Computed values

gaseous CuF(dmap), name: (1-dimethylamino-2-propoxo)fluorocopper by G0W0@ωB97X-D3(BJ)//ωB97X-D3(BJ) (remark: not checked against measurements) → negative of the energy of occupied level 43 relative to vacuum, counted from the highest, degenerate levels grouped 29.3 eV, negative of the energy of occupied level 44 relative to vacuum, counted from the highest, degenerate levels grouped 30.2 eV, negative of the energy of occupied level 45 relative to vacuum, counted from the highest, degenerate levels grouped 33.3 eV